When thallium manganese tin telluride (Tl₂MnSnTe₄) [I4̄2m] (under biaxial strain of +2% in the (001) plane, other dimensions fixed) is calculated with BLYP, the largest single-site spin moment (m_max) is 4.506 μ_B. We ran r2SCAN50 on SrPbLa₂CoTe₂O₁₂ [R3] and found that its largest single-site spin moment (m_max) is 2.818 μ_B.